Computed values

Within r2SCAN+rVV10, O2P (space group Cm) is found to have a net spin moment of 0.0 Bohr magnetons per atom.
α-ZrSi (space group Pnma) was studied in PBE, where its net spin moment equals 0.0 Bohr magnetons per atom.
BaRuSb2Zn (space group P4/nmm) was studied in r2SCAN, where its net spin moment equals 0.0 Bohr magnetons per atom.
Cs2TeF6 (space group Fm-3m) was studied in HSE06, where its net spin moment equals 0.0 Bohr magnetons per atom.
La6C2Cl7 (space group C2/m) was studied in r2SCAN+rVV10, where its net spin moment equals 0.0 Bohr magnetons per atom.
Be2GdLaO5 (space group P-1) was studied in r2SCAN, where its net spin moment equals 0.0 Bohr magnetons per atom.
Cl2OW (space group P4_2/mcm) was studied in r2SCAN+U (remark: the magnetic order is undecided), where its net spin moment equals 0.5 Bohr magnetons per atom.
Within vdW-DF-cx, Sm(OH)S·H2O (space group Pm) (remark: 4f moments left out) is found to have a net spin moment of 0.0 Bohr magnetons per atom.
AgNbRb2S4 (space group I-4) was studied in r2SCAN, where its net spin moment equals 0.0 Bohr magnetons per atom.
Within r2SCAN, Bi5MnPr3 (space group P6_3/mcm) (remark: 4f moments left out) is found to have a net spin moment of 0.4 Bohr magnetons per atom.
Cs12Cr5O16F7 (space group R3) was studied in HSE06, where its net spin moment equals 0.1 Bohr magnetons per atom.
ClGa (space group Pnma) was studied in r2SCAN+rVV10, where its net spin moment equals 0.0 Bohr magnetons per atom.
Within r2SCAN, KNpO4 (space group P4/nmm) is found to have a net spin moment of 0.0 Bohr magnetons per atom.
AgBr (space group Pm-3m) was studied in HSE06, where its net spin moment equals 0.0 Bohr magnetons per atom.
ClCrSe (space group P3m1) was studied in r2SCAN (remark: the magnetic order is undecided), where its net spin moment equals 1.0 Bohr magnetons per atom.
Within r2SCAN, ScRhF6 (space group R-3) is found to have a net spin moment of 0.0 Bohr magnetons per atom.
AsKNi (space group P6_3/mmc) was studied in r2SCAN+rVV10, where its net spin moment equals 0.0 Bohr magnetons per atom.
Within r2SCAN, Al3GdPd2 (space group P6/mmm) is found to have a net spin moment of 0.0 Bohr magnetons per atom.
GeMoZr (space group Pnma) was studied in r2SCAN, where its net spin moment equals 0.0 Bohr magnetons per atom.
Within r2SCAN, BaZnAs2 (space group Imm2) is found to have a net spin moment of 0.0 Bohr magnetons per atom.
Within PBEsol, Ba4BiSrTl2 (space group I4/mcm) is found to have a net spin moment of 0.0 Bohr magnetons per atom.
Within r2SCAN, AgCa2Sr2 (space group I4/mmm) is found to have a net spin moment of 0.0 Bohr magnetons per atom.
CuLuS2 (space group P2_1/c) was studied in PBE, where its net spin moment equals 0.0 Bohr magnetons per atom.
Within r2SCAN+rVV10, PtO2 (space group Pbcn) is found to have a net spin moment of 0.0 Bohr magnetons per atom.
AuHgPd2 (space group Fm-3m) was studied in r2SCAN, where its net spin moment equals 0.0 Bohr magnetons per atom.
Within r2SCAN+U, Co2F6K (space group Cm) is found to have a net spin moment of 0.0 Bohr magnetons per atom.
F9K3Ni2Pd (space group P4/mmm) was studied in r2SCAN+U, where its net spin moment equals 0.0 Bohr magnetons per atom.
Within r2SCAN+rVV10, ClLuO4W (space group P-1) is found to have a net spin moment of 0.0 Bohr magnetons per atom.
Ag2CaF8Zr (space group I-4) was studied in r2SCAN, where its net spin moment equals 0.0 Bohr magnetons per atom.
Within r2SCAN, AuCuGd2Ge2 (space group Pmc2_1) is found to have a net spin moment of 0.0 Bohr magnetons per atom.
Within r2SCAN+rVV10, Ag2BaS4Zr (space group I-42m) is found to have a net spin moment of 0.0 Bohr magnetons per atom.
CaFeO4 (space group I4_1/amd) was studied in r2SCAN+U, where its net spin moment equals 0.0 Bohr magnetons per atom.